Simulation summary

compound & symmetry & case & method & remark & result & measured \\
\hline
Sr2MgWO6 & I4/m & (100) surface, 11.1 Å film & PBEsol & - & surface energy γ 1.40 J/m^2 & - \\
Zr$_2$NbC$_2$N (10$\bar{1}$0) surface & P$\bar{3}$m1 & 11.2 Å film & AM05 & - & electronic density of states near the Fermi level (within about 0.2 eV) 0.367 states/eV per atom & - \\
TaNbP2 & Cm & (010) surface, 5.0 Å film & HSE06 & - & work function Φ 4.70 eV & - \\
Cd$_2$SeTe (11$\bar{2}$0) surface & P3m1 & 4.4 Å film & HSE06+D3(BJ) & - & conduction band minimum below the vacuum level 3.07 eV & - \\
1T-TiSe$_2$ & - & - & PBE+D3(BJ) & - & lattice parameter along the a axis 3.483 Å; c-axis length 5.863 Å & a = 3.535 Å (CdI2 type) \\
HfGeSe3S & - & sheet & PET-OMAD-S (machine-learned potential) & doubtful: the cell and its end members may not have kept one structure & enthalpy of mixing from the two-dimensional end members Ge$_2$Se$_3$S and Hf$_2$Se$_3$S of the same structure type 72.24 meV atom⁻¹ & - \\
perovskite BaZrS3 & Pnma & (100) surface, 7.1 Å film & HSE06@PBE & - & VBM depth below vacuum 6.58 eV & - \\
MnRh$_2$O$_4$ & Fd$\bar{3}$m & - & LDA+U & - & largest atomic spin magnetic moment 4.532 Bohr magnetons & - \\
IrSi & P2$_1$3 & neutral V$_{\mathrm{Ir}}$, 32-atom cell, Ir-rich & PBEsol & doubtful & formation enthalpy 1.33 eV & - \\
BP & P$\bar{6}$m2 & free-standing 2D crystal, 1 layer & LAK & - & VBM depth below vacuum 5.32 eV & - \\
Sb2S3 & R-3m & sheet, 2 layers & HSE06@PBE & - & VBM depth below vacuum 5.78 eV & - \\
Zn$_3$CdTe$_4$ & P$\bar{4}$3m & - & PBEsol & - & atomic volume 29.2 Å³ per atom & - \\